First-principles data

| compound | space group | system | functional | result |
|---|---|---|---|---|
| RhLaGe (001) | C2/m, No. 12 | 10.4 Å slab | DFT-r2SCAN | DOS near EF (about ±0.2 eV) 0.524 states/eV per atom |
| B4PAsBiSb | Pm | - | mBEEF | hole conductivity effective mass (directional harmonic mean) 0.221 mₑ |